Within r2SCAN+rVV10, the band of the bend of OH bonded to Si (the lower in wavenumber of 2 such; 4 modes per cell) at the reacting site before the step O-H* + SiMe3Cl → O-SiMe3* + HCl on a-SiO2 surface at a coverage of 4.1 OH/nm² (cell area 1.5 nm²) (remark: not checked against measurements; one small patch, and a learned potential made the glass) is found to have an integrated IR absorption intensity per cell, polarised along the surface normal of 110 km/mol.

The band of the symmetric Ge-H stretch of GeH2 bonded to two Ge (one mode per cell) at the reacting site after the step Ge2H6(g) → Ge2H5* + H* (at the two atoms of one dimer (bare Ge and bare Ge)) on pristine Si(001)(2×1) (cell area 2.4 nm²) was studied in rev-vdW-DF2 (remark: not checked against measurements; the product may have lower forms), where its integrated IR absorption intensity per cell, polarised along the surface normal equals 20 km/mol.

Within GGA-PBEsol, the band of the antisymmetric C-H stretch of CH3 bonded to Sn (4 modes per cell) at the reacting site after the step O-SnMe3* + H2O → O-SnMe2(OH)* + CH4 (earlier: SnMe4 binds at O-H and loses Me as CH4) on amorphous InGaZnO4 with 6.9 OH per nm² (1.2 nm² cell) (remark: not checked against measurements; one small patch, and a learned potential made the glass; another conformer than in r2SCAN+rVV10; the product may have lower forms) is found to have an integrated IR absorption intensity per cell, polarised along the surface normal of 1.4 km/mol.